Computed values

When the gas-phase protolysis Cu(P(CH3)3)Cp + HCl → Cu(P(CH3)3)Cl + CpH is calculated with ωB97X-D3(BJ), the Cu-Cl distance (new bond in the first product) is 2.11 Å, the Cu-Cl Mayer bond order (new bond in the first product) is 0.97, the Hirshfeld charge on the Cu in the first product is 0.21 e, the H-C distance (new bond in the second product) is 1.11 Å and the H-C Mayer bond order (new bond in the second product) is 0.92.